{"compound": "Cu₈P", "space_group": "No. 139", "method": "DFT-r2SCAN", "C11 [GPa]": 241, "C12 [GPa]": 93.5, "C13 [GPa]": 139, "C33 [GPa]": 201, "C44 [GPa]": 73.3, "C66 [GPa]": 22.9}
{"compound": "MgTa5Ir6", "space_group": "Immm", "method": "DFT-r2SCAN", "Mg–Ir nearest-neighbor distance [Å]": 2.64, "Ta–Ir nearest-neighbor distance [Å]": 2.68, "d_NN(Ta–Ta) [Å]": 2.75}
{"compound": "Y₃Fe₂Ir₄", "space_group": "No. 2", "method": "DFT-r2SCAN", "total magnetic moment per atom [μB/atom]": 0.02}
{"compound": "Hf10Ge7", "space_group": "P-31m", "method": "DFT-r2SCAN", "ε_2^inter(0.5 eV)": 81, "ε_2^inter(0.75 eV)": 34, "ε_2^inter(1 eV)": 24, "ε_2^inter(1.25 eV)": 22, "ε_2^inter(1.5 eV)": 21, "ε_2^inter(2 eV)": 17}
{"compound": "Ti₆SiAs₂", "space_group": "No. 189", "method": "DFT-r2SCAN", "CIELAB lightness": 77, "CIELAB a* (+ red, − green)": 11, "yellowness (b*)": 10, "chroma (C*_ab)": 15}
{"compound": "TaBe", "space_group": "No. 63", "method": "DFT-r2SCAN", "EFG V_zz (Ta) [×10²¹ V/m²]": -4.60, "η_Q(Ta)": 0.17, "magnitude of the Ta quadrupole coupling constant [MHz]": 352, "frequency of the uppermost Ta NQR line [MHz]": 75.3, "EFG V_zz (Be) [×10²¹ V/m²]": -0.08, "η_Q(Be)": 0.30}
{"compound": "Mg2WB6", "space_group": "P6/mmm", "method": "DFT-r2SCAN", "width of the hyperbolic frequency range [eV]": 0.71, "mean imaginary part of the interband dielectric function from 800 to 2500 nm": 6.7}
{"compound": "ZnSbN", "space_group": "Cm", "method": "r²SCAN+rVV10", "CIELAB lightness": 66, "CIELAB a* (+ red, − green)": 6, "yellowness (b*)": 6, "chroma (C*_ab)": 8}